First-principles data

Q: What does PBEsol give for Au<sub>3</sub>Ag<sub>2</sub>In (#187) (remark: without LO-TO splitting)?
A: The highest-frequency Γ mode without LO–TO splitting is 165 cm⁻¹.

Q: What does HSE06 give for RbLiCu<sub>2</sub>Br<sub>4</sub> (#23) (remark: without LO-TO splitting)?
A: The highest-frequency Γ mode without LO–TO splitting is 301 cm⁻¹.